Calculated properties

## KNa5V2O2S6 [Pna21]
DFT-PBEsol results
net magnetic moment μ: 0.00 Bohr magnetons per atom

## tetragonal Ruddlesden–Popper La4Ni3O10
DFT-r2SCAN results
remark: the magnetic order is undecided
net magnetic moment μ: 0.05 Bohr magnetons per atom

## Mg3MoAs2S2 [P63/mmc, no. 194]
DFT-r2SCAN results
net magnetic moment μ: 0.00 Bohr magnetons per atom

## CsAlTe2 [C2/c]
DFT-r2SCAN results
net magnetic moment μ: 0.00 Bohr magnetons per atom

## Ir2PtInSn2 [Amm2, no. 38]
DFT-r2SCAN results
net magnetic moment μ: 0.00 Bohr magnetons per atom

## Rb3CuO2 [P21/c, no. 14]
r²SCAN+U results
net magnetic moment μ: 0.00 Bohr magnetons per atom

## NaCu3O4 [Pm-3n]
DFT-r2SCAN results
remark: the magnetic order is undecided
net magnetic moment μ: 0.00 Bohr magnetons per atom

## Hf4Ta5C6 [Cm, no. 8]
DFT-PBEsol results
net magnetic moment μ: 0.00 Bohr magnetons per atom

## Tl6TeO12 [R-3, no. 148]
DFT-r2SCAN results
net magnetic moment μ: 0.00 Bohr magnetons per atom

## Sr2Fe2O5 [Pbam]
DFT-r2SCAN results
net magnetic moment μ: 0.00 Bohr magnetons per atom

## Zr5Al3 [I4/mcm, no. 140]
DFT-r2SCAN results
remark: the magnetic order is undecided
net magnetic moment μ: 0.32 Bohr magnetons per atom

## PbBi8Sb4As3 [R3m]
r²SCAN+rVV10 results
net magnetic moment μ: 0.00 Bohr magnetons per atom

## Ta5W4B2 [Pmmn, no. 59]
DFT-r2SCAN results
net magnetic moment μ: 0.00 Bohr magnetons per atom

## NiCr2O7 [Cmcm]
r²SCAN+U results
remark: the magnetic order is undecided
net magnetic moment μ: 0.20 Bohr magnetons per atom

## ZnV2O6 [Pbcn]
r²SCAN+U results
net magnetic moment μ: 0.00 Bohr magnetons per atom

## Pb2Ce2N2Se3 [R-3m, no. 166]
DFT-r2SCAN results
net magnetic moment μ: 0.00 Bohr magnetons per atom

## Ca2MoRe2O12 [C2/c, no. 15]
DFT-r2SCAN results
net magnetic moment μ: 0.00 Bohr magnetons per atom

## LaPb3O [P4/nmm, no. 129]
DFT-r2SCAN results
net magnetic moment μ: 0.00 Bohr magnetons per atom

## In3PO4 [P63]
r²SCAN+rVV10 results
net magnetic moment μ: 0.00 Bohr magnetons per atom

## FeAsO4 [Pbcn]
r²SCAN+U results
net magnetic moment μ: 0.00 Bohr magnetons per atom

## OsAl2 [P6222, no. 180]
DFT-r2SCAN results
net magnetic moment μ: 0.00 Bohr magnetons per atom

## PtSnS4 [P-3m1, no. 164]
r²SCAN+rVV10 results
net magnetic moment μ: 0.00 Bohr magnetons per atom

## MoCrC2 [P-6m2, no. 187]
DFT-r2SCAN results
net magnetic moment μ: 0.00 Bohr magnetons per atom

## BiIn3Te4 [I4/mmm, no. 139]
r²SCAN+rVV10 results
net magnetic moment μ: 0.00 Bohr magnetons per atom

## ScTaO4 [Cmmm, no. 65]
DFT-r2SCAN results
net magnetic moment μ: 0.00 Bohr magnetons per atom

## Pd2P2O7 [C2/c, no. 15]
DFT-r2SCAN results
net magnetic moment μ: 0.00 Bohr magnetons per atom

## LiAl [Pmma, no. 51]
DFT-r2SCAN results
net magnetic moment μ: 0.00 Bohr magnetons per atom

## SrSb3 [C2/m]
DFT-r2SCAN results
net magnetic moment μ: 0.00 Bohr magnetons per atom

## Y4CuGa12 [Im-3m, no. 229]
DFT-r2SCAN results
net magnetic moment μ: 0.00 Bohr magnetons per atom

## ZnAl2GeN4 [Pmn21, no. 31]
DFT-r2SCAN results
net magnetic moment μ: 0.00 Bohr magnetons per atom

## BiMg2InTe2 [P3m1, no. 156]
r²SCAN+rVV10 results
net magnetic moment μ: 0.00 Bohr magnetons per atom

## MoB3As5 [P63mc, no. 186]
DFT-r2SCAN results
net magnetic moment μ: 0.00 Bohr magnetons per atom